Computed values

Task: estimate the PBEsol result for YRhGe₃ (I4mm).
Answer: stiffness matrix element C33 172.5 GPa, stiffness matrix element C44 35.39 GPa, Poisson's ratio (Voigt–Reuss–Hill average) 0.343, speed of sound (longitudinal, polycrystalline) 4.736 km/s, polycrystalline transverse sound velocity 2.318 km/s and θD from the mean sound velocity 292.8 K